First-principles data

Co3Pd2 in P3m1 by PBEsol → average DOS within approximately ±0.4 eV of the Fermi level 0.998 states/eV per atom, spin polarization around the Fermi energy -60.42 %, largest local spin magnetic moment μ_spin 1.941 μ_B
Ti2NbSi2 in P4/mbm, Zr(Ti) defect, 1 in 12 by PBEsol → average DOS within approximately ±0.4 eV of the Fermi level 0.504 states/eV per atom
Y6Rh5Cu in Cmmm by HISS → average DOS within approximately ±0.4 eV of the Fermi level 0.424 states/eV per atom
CdSc2In in C2/m by PET-MAD-S 1.6 (machine-learned potential) → B0 66 GPa
ZrCoCu4 in F-43m, neutral Zr-on-Co antisite, 24-atom cell by PBEsol+DMFT → long-time d-shell moment in the paramagnet (maximum over sites) 0.626 μ_B, max. d-shell μ_inst 1.535 μ_B
low cristobalite (SiO2), Fe(Si) defect, 25% Fe by DSH → theoretical E_LUMO − E_HOMO 2.814 eV, total spin moment per cell 4 μ_B, largest local spin magnetic moment μ_spin 4.174 μ_B
Nb12Al3Sn in Pmmm, V(Nb)⁰ defect (site 3 of 5), 32-atom cell by HSEsol → average DOS within approximately ±0.4 eV of the Fermi level 0.866 states/eV per atom
Mg2SSe(010) slab in Pmmn, 16.0 Å film by PBEsol → electron affinity 3.08 eV
K2MgCoH6(11-20) slab in P-3m1, 5.7 Å film by HSE06 → E_vac − EF 2.57 eV
Cs2Ca2PAs in P4mm by HSE06 → lattice constant a 5.141 Å, c-axis lattice parameter 8.215 Å
FeNi3B2 in C2, Zn(Ni) defect (next to 4 B, 4 Fe and 7 Ni), 5.56% Zn by PBEsol → lattice constant a 6.503 Å, unit cell dimension b 4.954 Å, c-axis lattice parameter 6.519 Å, average nearest-neighbor distance at the 15-coordinate dopant site 2.485 Å, volume change per atom 0.846 %
perovskite ZnGeO3(100) slab in Pnma, 5.1 Å film by HSE12s → electron affinity 4.08 eV
SrAu4Sn in F-43m, K(Sr) defect, 1 in 4 by PBEsol (remark: doubtful) → energy of substitution 1.86 eV
K2MgZrSe2S2 in P2/m by PBEsol → formation enthalpy -1.41 eV per atom
Mg7CdSi4 in P-43m by r2SCAN → formation enthalpy -0.16 eV per atom
BaCaB4F16 in C2/m by SOGGA → electron effective mass m* 1.29 mₑ
KAl2NbO6 in C2/c, (001) surface, 5.7 Å film by r2SCAN → ionization potential 6.26 eV
Cd3Zn2S3Te2 in I-4m2 by HSE06 → formation enthalpy -0.70 eV per atom
PbSrHfS4 in Cmmm by r²SCAN+SOC (remark: doubtful) → electron effective mass m* 0.27 mₑ
ZrTiI4, V(I)⁰ defect (site 2 of 4) in a sheet, 36-atom cell by PBEsol → electron affinity 3.79 eV
CrMnRh6 in P-6m2 by PBEsol (remark: doubtful) → average DOS within approximately ±0.4 eV of the Fermi level 1.111 states/eV per atom, spin polarization around the Fermi energy 16.09 %, largest local spin magnetic moment μ_spin 2.657 μ_B
Sr3Sc4O9 in R3, Ca substituting for Sc (site 2 of 4), 1 in 8 by r2SCAN → lattice constant a 5.714 Å, c-axis lattice parameter 23.83 Å, average nearest-neighbor distance at the 6-coordinate dopant site 2.326 Å, volume change per atom 2.498 %
KNa2AsI6 in R3, K(Na)⁰ defect (site 2 of 2), 40-atom cell, from the pure elements by PBEsol → formation energy E_f -0.37 eV
NiAgIn2(010) slab in Imm2, 6.5 Å film by PBEsol (remark: doubtful: the cell's symmetry or starting geometry may have kept it from a lower structure) → E_vac − EF 4.27 eV
FeTi2Si2 in C2/m by PBEsol → formation enthalpy -0.79 eV per atom
ScRuIn, (10-10) surface slab, about 11 Å thick (on the ordered crystal's own axes) by PBEsol → lattice constant a 3.305 Å, unit cell dimension b 7.564 Å, average nearest-neighbor distance 2.700 Å, separation of the outermost nuclei along the surface normal 9.661 Å
NbRu5Al4(110) slab in P4/mmm, 8.6 Å film by r2SCAN → specific surface energy 2.43 J/m2
Co3Ga2Al2 in R-3m, (0001) surface, 19.2 Å film by SOGGA → average DOS within approximately ±0.2 eV of the Fermi level 0.742 states/eV per atom
Ti3Si2 in P4/mbm by r2SCAN → formation enthalpy -0.80 eV per atom
CsRb3C4O4 in Amm2 by vdW-DF-C09 (remark: doubtful: it includes the strain energy of another functional's geometry) → formation enthalpy -0.95 eV per atom
CuO2Br(11-20) slab in R-3m, 6.3 Å film by HISS (remark: doubtful) → ionization potential 6.74 eV
ZrPd14Au in P4/mmm, O(i)⁰ defect, 32-atom cell, from the pure elements by r²SCAN+rVV10 → formation energy E_f 0.10 eV